Computed values

With RPBE//rev-vdW-DF2, we obtain for H2O adsorbed on Ru(0001) precovered with 1.3 hfac per nm² (1.59 nm² cell, hfac: hexafluoroacetylacetonate) (remark: the same calculation in rev-vdW-DF2 missed its lab check on clean surfaces) an adsorption energy, with more negative values meaning stronger binding of -0.56 eV. Calculations on NO on the aminated (001) surface of monoclinic HfO2, carrying 3.8 bridging NH2 and 3.8 bridging OH groups per nm² (associative (non-dissociative) adsorption at 0.95 nm⁻²) with HSE06-D3//r2SCAN+rVV10 (remark: not checked against measurements; the surface is metastable, as it has a lower form) yield an Ead (negative values indicate attraction to the surface) of -0.30 eV.